First-principles data

Q: What does LAK on r2SCAN geometries give for an In atom (bonded to 4 O; to 5 O without the defect; 2.89 Å from the defect) at an O vacancy (charge 0; the missing O was bonded to 1 In, 1 Ga and 2 Zn; nearest metals Ga at 1.7 Å, Zn at 1.9 Å, Zn at 2.0 Å, In at 2.9 Å and Ga at 3.2 Å) in amorphous In-Ga-Zn oxide (In:Ga:Zn = 4:2:3) (remark: such values missed their lab check, which had only other elements; a learned potential made the glass)?
A: The quadrupole coupling C_Q of ¹¹⁵In is 375 MHz.

Q: What does HSE06 on r2SCAN geometries give for an In atom (bonded to 5 O; 3.61 Å from the defect) at an O vacancy (charge +2; the missing O was bonded to 2 Ga and 1 Zn; nearest metals Zn at 2.2 Å, Ga at 2.3 Å, Ga at 2.6 Å, Zn at 3.3 Å and Zn at 3.5 Å) in amorphous In-Ga-Zn-O (In:Ga:Zn = 1:2:1) (remark: such values missed their lab check, which had only other elements; a learned potential made the glass)?
A: The quadrupole coupling C_Q of ¹¹⁵In is 326 MHz.

Task: estimate the DFT (r2SCAN) result for an In atom (bonded to 5 O at 2.06 to 2.24 Å) in amorphous In-Ga-Zn-O (In:Ga:Zn = 2:2:1) (quenched sample no. 2, free of defects) (remark: such values missed their lab check, which had only other elements; a learned potential made the glass).
Answer: quadrupole coupling C_Q of ¹¹⁵In 241 MHz and field-gradient asymmetry η 0.65

Task: estimate the DFT (r2SCAN) result for an In atom (bonded to 6 O; to 5 O without the defect; 2.66 Å from the defect) at interstitial H (charge -1; as H on metal; nearest metals Ga at 1.7 Å, In at 2.0 Å, In at 2.7 Å, Ga at 3.0 Å and In at 3.6 Å) in indium gallium oxide (amorphous, 1 In per 1 Ga) (remark: such values missed their lab check, which had only other elements; a learned potential made the glass; usually not the lowest form at this charge).
Answer: quadrupole coupling C_Q of ¹¹⁵In -179 MHz and field-gradient asymmetry η 0.73

Q: What does LAK on r2SCAN geometries give for an In atom (bonded to 6 O at 2.09 to 2.32 Å) in amorphous In-Ga-Zn-O (In:Ga:Zn = 2:1:1) (quenched sample no. 6, free of defects) (remark: such values missed their lab check, which had only other elements; a learned potential made the glass)?
A: The quadrupole coupling C_Q of ¹¹⁵In is 239 MHz.

Q: What does DFT (r2SCAN) give for an In atom (bonded to 5 O at 2.08 to 2.17 Å) in amorphous In-Ga-Zn-O (In:Ga:Zn = 5:1:3) (quenched sample no. 2, free of defects) (remark: such values missed their lab check, which had only other elements; a learned potential made the glass; the sign means little, as η is near 1)?
A: The quadrupole coupling C_Q of ¹¹⁵In is -216 MHz and the field-gradient asymmetry η is 1.

Task: estimate the LAK on r2SCAN geometries result for an In atom (bonded to 6 O; 3.35 Å from the defect) at an O vacancy holding one H (charge +1; as H on metal; the missing O was bonded to 3 In; nearest metals In at 1.6 Å, In at 2.2 Å, In at 2.4 Å, In at 3.1 Å and In at 3.8 Å) in In2O3 in the amorphous state (remark: such values missed their lab check, which had only other elements; a learned potential made the glass; includes a lasting rearrangement of the glass).
Answer: quadrupole coupling C_Q of ¹¹⁵In 230 MHz

Task: estimate the LAK on r2SCAN geometries result for an In atom (bonded to 5 O; to 6 O without the defect; 3.76 Å from the defect) at interstitial H (charge +1; as a hydroxyl; nearest metals Ga at 2.4 Å, In at 2.6 Å, Ga at 2.8 Å, Ga at 2.9 Å and Zn at 3.0 Å) in amorphous InGaZnO4 (remark: such values missed their lab check, which had only other elements; a learned potential made the glass; includes a lasting rearrangement of the glass).
Answer: quadrupole coupling C_Q of ¹¹⁵In 144 MHz

Task: estimate the HSE06 on r2SCAN geometries result for an In atom (bonded to 5 O; 3.50 Å from the defect) at an O vacancy holding one H (charge -1; as H on metal; the missing O was bonded to 2 In, 1 Ga and 1 Zn; nearest metals Zn at 1.8 Å, In at 1.8 Å, Zn at 2.5 Å, In at 2.7 Å and In at 3.5 Å) in amorphous In-Ga-Zn-O (In:Ga:Zn = 4:1:1) (remark: such values missed their lab check, which had only other elements; a learned potential made the glass; it may ionize in a larger cell; metals trap two of the electrons, and in HSE06 such forms are almost never as stable as charge +1).
Answer: quadrupole coupling C_Q of ¹¹⁵In -251 MHz

Task: estimate the DFT (r2SCAN) result for an In atom (bonded to 5 O; to 6 O without the defect; 2.07 Å from the defect) at an O vacancy (charge +2; the missing O was bonded to 4 In; nearest metals In at 2.0 Å, In at 2.1 Å, In at 2.3 Å, In at 2.6 Å and In at 3.4 Å) in indium zinc oxide (amorphous, 2 In per 1 Zn) (remark: such values missed their lab check, which had only other elements; a learned potential made the glass).
Answer: quadrupole coupling C_Q of ¹¹⁵In -311 MHz and field-gradient asymmetry η 0.41

Task: estimate the LAK on r2SCAN geometries result for an In atom (with a share of the trapped electrons; neighbours O at 2.08, 2.15, 2.25 and 2.36 Å; nearest metal In at 2.91 Å; 1.89 Å from the defect) at an O vacancy (charge 0; the missing O was bonded to 2 In, 1 Ga and 1 Zn; nearest metals In at 1.8 Å, In at 1.9 Å, Ga at 2.2 Å, Zn at 2.5 Å and Ga at 3.6 Å) in amorphous In-Ga-Zn oxide (In:Ga:Zn = 1:3:2) (remark: such values missed their lab check, which had only other elements; a learned potential made the glass).
Answer: quadrupole coupling C_Q of ¹¹⁵In -245 MHz and field-gradient asymmetry η 0.59

Q: What does LAK on r2SCAN geometries give for an In atom (with a share of the trapped electrons; neighbours O at 2.19, 2.19, 2.20 and 2.37 Å; nearest metal In at 2.85 Å; 2.05 Å from the defect) at an O vacancy (charge 0; the missing O was bonded to 4 In; nearest metals In at 1.9 Å, In at 2.0 Å, In at 2.6 Å, In at 2.6 Å and In at 3.6 Å) in amorphous In-Ga-Zn-O (In:Ga:Zn = 3:1:1) (remark: such values missed their lab check, which had only other elements; a learned potential made the glass)?
A: The quadrupole coupling C_Q of ¹¹⁵In is -276 MHz and the field-gradient asymmetry η is 0.55.